DFT results

tetragonal HfZrZn2Ga4 intermetallic [I4/mmm]; PET-OMat-S (machine-learned potential); incompressibility: 99 GPa